Na3PS4 in Pmn2_1, no. 31 | HSE06 | strong-absorption onset (α = 10 μm⁻¹) 5.104 eV | optical reflectivity at a wavelength of 589 nm 9.387 % | real part of the complex refractive index at 589 nm 1.883 | imaginary part of the refractive index at 589 nm 0.000 | imaginary part of the refractive index at 193 nm 0.951
ordered Hf0.8Zr0.2C(110) surface in I4/mmm, no. 139, 6.9 Å thick film | r²SCAN | surface energy γ 1.9 J/m²